Simulation summary

formula, symmetry, method, heat of formation [eV atom⁻¹], measured
Ni2TaTeSe2, "P21/m, no. 11", r²SCAN+rVV10, -0.54, -
OsU3Rb2O12, "C2/m, no. 12", r2SCAN, -2.73, -
Tb3NTe3, "P21/c, no. 14", r²SCAN+rVV10, -1.80, -
KCsGeF6, "P312, no. 149", r2SCAN, -2.96, -
GaAg, "P-6m2, no. 187", r2SCAN, 0.04, -
C28H30MnN6O8S2, "P-1, no. 2", r²SCAN+rVV10, -0.26, -
RuNb5, "P4/mmm, no. 123", r2SCAN, -0.15, -
Sc2S3, Pnma, r2SCAN, -2.10, "Sc2S3 (Fddd): formation enthalpy -1171.5 kJ/mol, or -2.4284 eV/atom (298 K)"